HfIr6Sc4Ti (#12) was studied in LDA, where its N(E) within ~0.4 eV of EF equals 0.521 states/eV per atom.
Within mBEEF, Fr2Li2ZnCuPo4 (C222) is found to have a N(E) within ~0.4 eV of EF of 0.435 states/eV per atom.
Within HSE, SeZr (#63) is found to have a N(E) within ~0.4 eV of EF of 0.306 states/eV per atom.
Within HSE, AsN2Ti3 (#194) (in the unit cell of Ti3AuN2) (remark: doubtful: the average over energy may be far from the value at the Fermi level itself, and can even change the other way) is found to have a N(E) within ~0.4 eV of EF of 0.502 states/eV per atom.
As4Cd3HgSb4 (#160) ((0001) biaxial strain, ε∥ = +4.5%, ε⊥ = 0) was studied in GGA-PBEsol, where its N(E) within ~0.4 eV of EF equals 0.396 states/eV per atom and its avg. in-plane stress (+ = tension) equals 3.664 GPa.
Within LDA, Nb2ReS8Zr (#156) ((0001)-plane biaxial strain: -1.6%) is found to have a N(E) within ~0.4 eV of EF of 0.622 states/eV per atom and a largest atomic spin magnetic moment of 0.000 Bohr magnetons.
Within HISS, AuRh3Zn2 (#123) is found to have a N(E) within ~0.4 eV of EF of 0.478 states/eV per atom.
Within r²SCAN, Ag2Ta (#63) is found to have a N(E) within ~0.4 eV of EF of 0.553 states/eV per atom, a Hill shear modulus of 40.25 GPa, a Young's modulus (Voigt–Reuss–Hill average) of 110.9 GPa, a highest zone-center phonon frequency of the computed cell of 181.1 cm⁻¹, a Poisson's ratio νH in the Hill approximation of 0.377 and a longitudinal wave speed cL in a polycrystal of 4.002 km s⁻¹.
Al4La4SSe (#12) was studied in r²SCAN, where its N(E) within ~0.4 eV of EF equals 0.393 states/eV per atom, its highest zone-center phonon frequency of the computed cell equals 407.5 cm⁻¹ and its alloy formation enthalpy from the R-3m parent compounds La2Al2Se and La2Al2S equals 2.308 meV per atom.
Bi5S12Ti2 (#12) was studied in HSE, where its N(E) within ~0.4 eV of EF equals 0.373 states/eV per atom.
Within GGA-PBEsol, Sc4TiVNi6 (C2/m) (at 5 GPa) is found to have a N(E) within ~0.4 eV of EF of 0.870 states/eV per atom.
CuTaTiV (#40) was studied in r²SCAN, where its N(E) within ~0.4 eV of EF equals 0.990 states/eV per atom, its highest zone-center phonon frequency of the computed cell equals 350.7 cm⁻¹ and its alloy formation enthalpy from the P42/mmc parent compounds Ti2VCu and Ta2VCu equals -15.66 meV per atom.